Task: estimate the DFT-PBEsol result for Mg2STe in #160 ([1-100], [0001] shear strain component = +1.5%).
Answer: strain energy 0.202 meV per atom and tangential stress 0.158 GPa

Q: What does DFT-HSE06 give for PbZn4Se3Te2 in R3m (on the lattice of CdZn4Se3Te2)?
A: The calculated direct gap Eg,dir is 1.531 eV.

Q: What does LDA (VWN) give for BaSrSn in P4/nmm?
A: The calculated band gap Eg is 0.00 eV.

Task: estimate the rMS-RPBEl result for nickel telluride (Ni2Te) in #63 (+1.5% biaxial (010) strain at constant perpendicular cell length).
Answer: DOS within ~0.2 eV of EF 1.100 states/eV per atom

Q: What does PBEsol0+SOC give for Si5GeSn4 in #119?
A: The calculated band gap Eg is 1.28 eV.

Q: What does SevenNet-0 (machine-learned potential) give for sodium rhodium sulfide (NaRhS2) in #164 (uniaxial strain ε = +1% along [11-20])?
A: The mean atomic volume is 18.5 Å³/atom.

Task: estimate the PET-MAD-S 1.6 (machine-learned potential) result for BaSiF6 in R-3m (+2% uniaxial strain along [0001]).
Answer: strain energy 1.808 meV per atom and stress along the uniaxial loading direction (positive for tension) 2.175 GPa

Q: What does evGW0@r2SCAN give for strontium tin sulfide (SrSnS2) in #166?
A: The calculated direct gap Eg,dir is 2.124 eV.